Computed values

r²SCAN gives a complex of an O monovacancy and a S-for-O substitution in θ-Al2O3 (lowest-energy state along the hop path) (remark: a rival form or path lies close; not checked against measurements) a lowest eigenvalue of the elastic dipole tensor in charge state +2, with the Fermi level at the VBM (positive for lattice expansion) of 13.0 eV, an intermediate principal value of the elastic dipole tensor (positive = expansive) for charge state +2, Fermi level at the VBM of 20.3 eV and a largest elastic dipole eigenvalue at charge +2, Fermi energy at the valence-band maximum (positive if the lattice expands) of 31.3 eV.